Simulation summary

crystal  space group  system  method  remark  computed band gap [eV]
Tl2ReCl2Br4  C2/m  (110) surface, 17.2 Å film  DFT (PBEsol)  not the ground state  0.42